crystal; symmetry; functional; volume-normalised absorption cross-section of a small spherical particle in water over 400–700 nm [μm²/μm³]; volume-normalised absorption cross-section of a small spherical particle in water over 700–1350 nm [μm²/μm³]
AuSnSr₂; P4/mmm, tetragonal; r2SCAN meta-GGA; 30; 5.4
BaIn₂Pt; Cmcm, orthorhombic; r2SCAN meta-GGA; 20; 6.5
Ta3C; R-3m; r2SCAN meta-GGA; 13; 5.2
NbNiPZr; P2₁/m, monoclinic; r2SCAN meta-GGA; 12; 5.2
CuNi₅Ti₂; I4/mmm, tetragonal; r2SCAN meta-GGA; 7.7; 1.8
Al₂Cu₁₅La₂; R-3m, rhombohedral; r2SCAN meta-GGA; 22; 3.1
Al₉Sc₂Ta; P4/mmm, tetragonal; r2SCAN meta-GGA; 14; 5.1
Al₆Ba₂CuPd; R-3m, rhombohedral; r2SCAN meta-GGA; 14; 4.6
FeMoSb; F-43m, cubic; r2SCAN meta-GGA; 9.2; 2.3
Ta2VRu; P4/mmm; r2SCAN meta-GGA; 10; 4.0
Au₃Cu₂Pd₈; P2/m, monoclinic; r2SCAN meta-GGA; 18; 4.3
SeTe; I4/mmm, tetragonal; r2SCAN+rVV10; 4.4; 0.80